Calculated properties

1. GeSiSe3 (C2/m), at 300 K: r2SCAN+rVV10 κ-weighted median phonon group velocity for transport along the most conductive direction 2.3 km s⁻¹, κ-weighted median phonon lifetime for transport along the most conductive direction 8.3 ps
2. monoclinic Sn2Zn2As3N (C2, No. 5), at 600 K: r²SCAN size of cubic forces relative to harmonic forces in per cent for classical thermal motion 26, percent 4-phonon contribution to τ⁻¹ of heat-carrying phonons 13, off-diagonal contribution to lattice thermal conductivity in percent 3
3. zinc-blende MnS: r2SCAN and HSE06 C11 75.0 GPa, C12 52.6 GPa, C44 25.1 GPa
4. tetragonal U2BaO7 (I41/amd, No. 141): r²SCAN theoretical bandgap 2.37 eV
5. trigonal Al4HfC4 (P-3m1, No. 164), at 300 K: r²SCAN κ-weighted median phonon group velocity for transport along the most conductive direction 2.7 km s⁻¹, κ-weighted median phonon lifetime for transport along the most conductive direction 9.5 ps
6. monoclinic Ba2BiCmO6 (P21/c, No. 14): r²SCAN highest lattice vibrational frequency 623 1/cm, mean vibrational frequency 243 1/cm, Debye temperature from the mean lattice vibrational frequency 465 K, largest gap in the vibrational density of states (VDOS) 82 1/cm, E_ZPE 45.1 meV atom⁻¹, isochoric specific heat capacity (298 K) 0.261 kJ/(kg K)
7. monoclinic WBa3O6 (C2/m, No. 12): r²SCAN (remark: without LO-TO splitting) highest phonon wavenumber at q = 0 (without LO–TO splitting) 792 1/cm
8. Sr4(CN2)N2 (Pnma): r2SCAN+SOC (remark: The undoped crystal's own electrons and holes change the coefficient by 10 μV/K or more up to 10¹⁸ per cm³ at 900 K, and the second set's often at heavier doping and lower temperature too. Those values hang on the gap, and on giving electrons and holes the same relaxation time. r2SCAN usually makes a gap too narrow. HSE06 gives these bands a gap of 2.14 eV; The holes are so heavy that they may hop rather than move in bands, which the calculation assumes) intrinsic σ/τ at 900 K 0.0010 ×10¹⁸ per Ω m s